RPBE//rev-vdW-DF2 run on Al(CH₃)₂Cl* → Al(CH₃)₂* + Cl* on Al-terminated Al₃Ta(110) with 17.2 Al/nm² preadsorbed, A = 1.4 nm² (remark: this method puts whole depositions too far uphill) finished: reaction energy (each species adsorbed separately) = 0.06 eV
r²SCAN on r²SCAN+rVV10 geometries run on free-standing fluorite-type CeO₂ (Fm-3m) nanosheet with (111) faces and 5 cation layers, NH₃ coverage of 3 per 51 Å² on each side (remark: not checked against measurements) finished: surface energy (mean of both faces, relative to the crystal and free NH3 at 0 K) = 0.38 J/m², energy relative to the bulk cubic (fluorite, Fm-3m) phase and free NH3 at 0 K = 120.9 meV per cation, energy change from the bare film (per NH3 taken up, negative if favorable) = -0.491 eV
PBE0-D3(BJ)/SMD//B3LYP-D4 run on the aqueous cleavage of the Si-O bond of SiF3-OAl(OH)3⁻ (a cluster model of a silicate of Al) by F⁻, 3 further explicit waters, etchant at 1 mol/L, associative path (remark: this method missed its lab check; continuum solvation is poor at so high a charge; includes the metal's uptake of water; the metal may hold too few waters; forms with a further bridge, which can be much lower, were left out) finished: Gibbs energy of the fourth transition state relative to the separated reactants (Si-O breaks, 25 °C) = 49.1 kJ/mol, Gibbs energy of the product complex relative to the separated reactants (25 °C) = 17.5 kJ/mol
HSE06 ΔSCF on r²SCAN geometries run on amorphous Ga-Zn oxide (Ga:Zn = 5:1), Ga atom (neighbours O at 1.89, 1.90, 1.97 and 1.99 Å; H at 1.70 Å; nearest metal Zn at 2.76 Å; 1.7 Å from the defect) at an O vacancy with one H 2.4 Å away (charge -1; as H on metal; the missing O was bonded to 3 Ga; the metals nearest to the vacant site are Ga at 1.5 Å, Ga at 1.7 Å, Ga at 2.1 Å, Ga at 3.1 Å and Zn at 3.4 Å) (remark: not checked against measurements; a learned potential made the glass; metals trap two of the electrons; without the cell's charged background, about 0.2 eV higher per unit of positive charge) finished: core-level Ga 2p binding-energy shift (relative to its element's mean in the defect-free film) = -0.24 eV
r²SCAN+rVV10 run on isolated C adatom on the bare GaAs(110) surface (remark: the adatom is metastable, as it's lower once it enters or rearranges the surface) finished: distance to the nearest Ga atom (at its lowest site) = 1.82 Å, height above the clean surface's outermost atom (at its lowest site) = -0.81 Å, Bader charge (at its lowest site) = -1.25 e, magnitude of its Hirshfeld spin moment (at its lowest site) = 0.00 μB
r2SCAN meta-GGA run on boundary diffusion of Ir in hcp Ru along the (101̄1)[12̄10] symmetric tilt boundary (remark: this method missed its lab check) finished: energy of the substitutional Ir above the most stable state of Ir there = 0.00 eV, energy of the pair of substitutional Ir and a vacancy on Ru sites above the most stable state of Ir there = 1.88 eV
optB88-vdW//rev-vdW-DF2 run on the reaction Ni(Me-amd)* → Ni* + Me-amd* on Si-terminated NiSi2(111) precovered with 15.6 Ni per nm², 1.15 nm² cell, Me-amd: N,N'-dimethylacetamidinate (remark: this method puts whole depositions too far uphill) finished: reaction energy (each species adsorbed separately) = 0.19 eV
HSE06 hybrid DFT run on monoclinic zirconium dioxide, germanium substituting for zirconium neighboring hafnium substituting for zirconium, charge -1, spin 1/2, about C1 symmetry, nucleus: O with 1 Ge at 1.84 Å and 2 Zr at 2.10 to 2.18 Å, 1.84 Å from the atom with the most spin (remark: this charge is never the stable one) finished: isotropic ¹⁷O hyperfine coupling a = -63.7 MHz, axial ¹⁷O hyperfine coupling b (A∥ = a + 2b) = -13.1 MHz, quadrupole coupling eQVzz/h of ¹⁷O = -4.66 MHz, field-gradient asymmetry η = 0.31, net spin on the atom (in its Voronoi cell) = 0.079 electrons, net s spin on the atom (in its PAW sphere) = 0.008 electrons
PBEsol on HSE06 geometries run on β-silicon nitride (P6₃/m, no. 176), aluminum substituting for silicon neighboring antisite silicon on the nitrogen sublattice, charge +1, spin 1/2, on the N site with 3 Si at a mean 1.73 Å, about C1 symmetry, nucleus: Al with 3 N at 1.77 to 1.79 Å and 1 Si at 2.49 Å, part of the defect, 2.49 Å from the atom with the most spin (remark: this charge is never the stable one; the isotropic part lacks core polarization) finished: isotropic ²⁷Al hyperfine coupling a = 3.21 MHz, axial ²⁷Al hyperfine coupling b (A∥ = a + 2b) = 8.14 MHz
LAK on r²SCAN geometries run on amorphous InGaO_x (In/Ga = 1/1), O atom (bonded to 3 Ga at 1.88 to 1.97 Å), pristine structure from quench run 8 (remark: such values missed their lab check; a learned potential made the glass) finished: quadrupole coupling C_Q of ¹⁷O = 5.05 MHz
HSE06 hybrid DFT run on monoclinic hafnia (P2₁/c, no. 14), nitrogen substituting for oxygen neighboring an interstitial copper atom, charge -1, spin 1/2, on the O site with 4 Hf at a mean 2.20 Å, about C1 symmetry, nucleus: Hf with 7 O at 2.09 to 2.24 Å and 1 Cu at 2.72 Å, 2.72 Å from the atom with the most spin (remark: this charge is never the stable one) finished: net spin on the atom (in its Voronoi cell) = 0.107 electrons, net s spin on the atom (in its PAW sphere) = 0.001 electrons, net p spin on the atom (in its PAW sphere) = 0.002 electrons, net d spin on the atom (in its PAW sphere) = 0.092 electrons
harmonic transition-state theory on optB88-vdW//rev-vdW-DF2 run on CH₃CH(CH₃)O(a) → CH₃C(CH₃)O(a) + H(a) on the Co(0001) facet (remark: the same calculation in rev-vdW-DF2 missed its lab check on barriers) finished: log10 of the forward rate constant in s⁻¹ (200 °C) = 4.2, log10 of the forward rate constant in s⁻¹ (300 °C) = 5.8, log10 of the forward rate constant in s⁻¹ (400 °C) = 6.9, log10 of the backward rate constant in s⁻¹ (300 °C, per site at unit coverages) = 8.3
PBEsol on r²SCAN geometries run on Ni atom inserted into amorphous Ta₂O₅, charge state q = 0, arithmetic mean over cells (remark: not checked against measurements; a learned potential made the glass) finished: barrier to migrate 10 Å from its lowest site = 0.92 eV
HSE06 hybrid DFT run on wurtzite AlN (P63mc), Ca on Al's site next to Ga on Al's site, charge +1, spin 1, about C1 symmetry, nucleus: Ca with 5 N at 2.16 to 2.86 Å, part of the defect, 2.22 Å from the atom with the most spin finished: net spin on the atom (in its Voronoi cell) = 0.099 electrons, net s spin on the atom (in its PAW sphere) = 0.016 electrons, net p spin on the atom (in its PAW sphere) = 0.023 electrons, net d spin on the atom (in its PAW sphere) = 0.068 electrons
HSE06 hybrid DFT run on β-gallium(III) oxide, selenium substituting for oxygen, O site surrounded by 4 Ga atoms averaging 2.01 Å away, m_tot(q = +5) = 1 μB, m_tot(q = +4) = 0 μB (remark: it has rearranged away from the named sites; one charge is never the lowest (negative U); an unsure charge correction; the host also self-traps holes; such barriers missed their lab check, and real ones can be far lower) finished: classical capture barrier from the configuration-coordinate curves (hole capture at charge +4) = 0.10 eV, Marcus capture barrier (hole capture at charge +4) = 0.11 eV
LAK + Landauer transport run on Zn-decorated Σ11 (113)[11̄0] STGB of FCC Al, replacing Al, 7.56 solute atoms per nm² (remark: the same calculation in r2SCAN missed its lab check on pure metals' clean boundaries; may not be converged) finished: specific resistance added to the clean boundary's = 0.061 fΩ m², specific resistance = 0.421 fΩ m², mean electron reflection probability = 37.2 %, Landauer conductance per area = 0.8837 ×10¹⁵ S/m²
PBEsol on r²SCAN geometries run on an extra Rh atom in amorphous Ti37Al27C36, relaxed from the largest voids, mean over sites (remark: the same calculation in r2SCAN missed its lab check; a learned potential made the glass; other atoms move most in some hops; some hops don't start from their lowest state; single hops understate the barrier to diffusion) finished: solution energy at the easiest hop's saddle (against bulk Rh) = -0.59 eV
ωB97X-D3(BJ) run on the reactant complex of the gas-phase ligand exchange TaH2F3 + AlH3 → TaH3F2 + AlH2F, singlet finished: Ta-F distance (bond that the reaction breaks) = 1.87 Å, Ta-F Mayer bond order (bond that the reaction breaks) = 1.07, Al-H distance (bond that the reaction breaks) = 1.75 Å, Al-H Mayer bond order (bond that the reaction breaks) = 0.37, Ta-H distance (bond that the reaction forms) = 1.87 Å, Ta-H Mayer bond order (bond that the reaction forms) = 0.56
rev-vdW-DF2//r²SCAN+rVV10 run on hydrogen-passivated Ge(100)-2×1 surface with one hydrogen atom on each dimer atom, etch step (*Ge)2(*GeH)GeH + F2(g) → (*Ge)2(*GeH)GeF + HF(g) (F2 replacing H), in-plane cell area of 1.28 nm² (remark: not checked against measurements; the molecule's second half may instead land elsewhere or escape) finished: reaction energy (from the separated reactants to the adsorbed products, before desorption) = -5.99 eV, desorption energy of the gaseous product = 0.17 eV
HSE06 hybrid DFT run on bixbyite indium(III) oxide, aluminum substituting for indium neighboring gallium substituting for indium, charge +1, spin 1/2, on the In site with 6 O at a mean 2.18 Å and the In site with 6 O at a mean 2.19 Å, about C1 symmetry, nucleus: Ga with 5 O at 1.91 to 2.06 Å, part of the defect, 2.71 Å from the atom with the most spin finished: net spin on the atom (in its Voronoi cell) = -0.007 electrons, net s spin on the atom (in its PAW sphere) = -0.003 electrons, net p spin on the atom (in its PAW sphere) = -0.005 electrons
ωB97M-V/SMD//B3LYP-D4 run on Si–N bond cleavage by H₃PO₄ together with H₃O⁺ in the silicon nitride cluster model Si(NH₂)₂F-N(SiH₃)₂ in aqueous solution, microsolvated by 3 additional H2O, c(preassociated etchant) = 1 mol/L, associative path (remark: this method missed its lab check; no saddle was found, so a constrained structure stands in for it) finished: electronic energy of the first transition state relative to the separated reactants (Si-O forms) = -86.5 kJ/mol, electronic energy of the third transition state relative to the separated reactants (Si-O forms) = -144.1 kJ/mol
LAK on r²SCAN geometries run on amorphous 1:2:1 indium-gallium-zinc oxide, H atom (neighbours Ga at 1.67 Å (which has 4 O), Zn at 1.77 Å (3 O); nearest O at 2.93 and 2.95 Å) at an O vacancy holding two H (charge +2; as one H on metal and a hydroxyl; the missing O was bonded to 1 In, 1 Ga and 1 Zn; nearest metals Zn at 1.9 Å, Ga at 2.1 Å, In at 2.9 Å, Ga at 3.3 Å and Ga at 3.3 Å) (remark: such values missed their lab check, which had only other elements; a learned potential made the glass) finished: quadrupole coupling C_Q of ²H = 0.072 MHz, field-gradient asymmetry η = 0.26
r2SCAN meta-GGA run on amorphous InGaO_x (In/Ga = 3/1), O atom (bonded to 4 In; 3.36 Å from the defect) at an O vacancy (charge 0; the missing O was bonded to 3 In and 1 Ga; nearest metals Ga at 1.6 Å, In at 2.0 Å, In at 2.3 Å, In at 2.7 Å and Ga at 3.4 Å) (remark: such values missed their lab check; a learned potential made the glass; it may ionize in a larger cell) finished: quadrupole coupling C_Q of ¹⁷O = -2.34 MHz, field-gradient asymmetry η = 0.64
harmonic transition-state theory on rev-vdW-DF2 run on reaction Rh(CH2CHCHCH2)(Cp)* → Rh(CH2CHCHCH)(Cp)* + H* on Rh(111) precovered with 1.9 (Cp) per nm², A = 1.57 nm² (remark: this method missed its lab check on clean surfaces' barriers; may be too fast, as any rise to the separated fragments isn't counted) finished: log10 of the reaction probability per collision from the gas (300 °C, if the layer doesn't block it) = 0.0